Simulation summary

- BaSrNb2O6 (No. 123), at 5 GPa: DFT-r2SCAN volume 13.1 Å³ per atom
- TaWS4 (No. 187), +1.6% uniaxial strain along [11-20]: optB88-vdW volume 19.1 Å³ per atom